Simulation summary

PET-OMat-S (machine-learned potential) run on CaRu2GeAs (space group I4mm), +1% biaxial strain in the (100) plane finished: cell volume per atom = 18.7 Å3/atom
DFT-PBEsol run on ZnGaAl (space group F-43m) finished: cell volume per atom = 17.5 Å3/atom